{"compound": "MgCd₄Se₂Te₃", "space_group": "Cm", "system": "neutral Cd vacancy defect (next to 3 Se and 1 Te), supercell size: 30 atoms", "method": "r2SCAN", "remark": "doubtful: the moment doesn't fit the electron count, so bands are partly filled on this k-mesh", "net spin moment of the cell [μB]": 1.405, "largest spin moment on one atom [μB]": 0.263}
{"compound": "rock-salt CaO", "space_group": "Fm3̄m", "system": "Ge substitutional on O, with 12.5% germanium", "method": "LDA", "net spin moment of the cell [μB]": 1.952, "largest spin moment on one atom [μB]": 0.592}
{"compound": "sphalerite ZnTe", "system": "Pt substitutional on Zn, 1/16 substitution", "method": "HSE12s", "remark": "doubtful", "net spin moment of the cell [μB]": 2, "largest spin moment on one atom [μB]": 0.707}
{"compound": "HfTiO₄", "space_group": "Pnc2", "system": "neutral Hf vacancy defect, supercell size: 24 atoms", "method": "PBEsol", "remark": "doubtful", "net spin moment of the cell [μB]": 4, "largest spin moment on one atom [μB]": 0.580}
{"compound": "Na2FeSe2", "space_group": "Ibam", "system": "Cu substituting for Fe, 1 in 6", "method": "r2SCAN+rVV10", "remark": "not the ground state", "net spin moment of the cell [μB]": 21, "largest spin moment on one atom [μB]": 3.490}
{"compound": "Cd₂ZnS₂Te", "space_group": "Cm", "system": "neutral Zn vacancy defect, supercell size: 36 atoms", "method": "r2SCAN", "remark": "doubtful", "net spin moment of the cell [μB]": 0.217, "largest spin moment on one atom [μB]": 0.033}
{"compound": "YLuO₃", "space_group": "Cm", "system": "N substitutional on O (site 7 of 9), 1/18 substitution", "method": "PBEsol", "net spin moment of the cell [μB]": 1, "largest spin moment on one atom [μB]": 0.563}
{"compound": "Mg₃Ni₅O₈", "space_group": "R3̄m", "system": "Pd substitutional on Ni (site 1 of 3), 1/10 substitution", "method": "r2SCAN", "remark": "not the ground state", "net spin moment of the cell [μB]": 16, "largest spin moment on one atom [μB]": 1.681}
{"compound": "K2Al2O3F2", "space_group": "C2/m", "system": "P substituting for O (4-fold site), 1 in 12", "method": "PBEsol", "net spin moment of the cell [μB]": 1, "largest spin moment on one atom [μB]": 0.418}
{"compound": "LaSF", "space_group": "P6̄m2", "system": "Se substitutional on F, 1/18 substitution", "method": "PBEsol", "net spin moment of the cell [μB]": 1, "largest spin moment on one atom [μB]": 0.306}
{"compound": "NaVO2F2", "space_group": "P21", "system": "Pb substituting for Na, 1 in 4", "method": "r2SCAN+rVV10", "net spin moment of the cell [μB]": 1, "largest spin moment on one atom [μB]": 0.347}
{"compound": "MgCd₂STe₂", "space_group": "P3m1", "system": "vanadium substitutional on Cd (next to 3 S and 1 Te), 1/8 substitution", "method": "PBEsol+SOC", "remark": "doubtful: the moment doesn't fit the electron count, so bands are partly filled on this k-mesh", "net spin moment of the cell [μB]": 2.891, "largest spin moment on one atom [μB]": 2.399, "largest orbital moment on one atom, in size [μB]": 0.067}